Computed values

## monoclinic HfO2 [P21/c], W on Hf's site next to a vacancy of Hf
r²SCAN results
remark: W_Hf–v_Hf(+2) can rearrange into a lower defect; the host may rearrange around W_Hf–v_Hf(+2); a lower state of W_Hf–v_Hf(+2) may be missing; W_Hf–v_Hf can rearrange into a lower defect; the host may rearrange around v_Hf(0)
binding energy (positive if they attract) (W_Hf(+2) + v_Hf(0) → W_Hf–v_Hf(+2)): -0.05 eV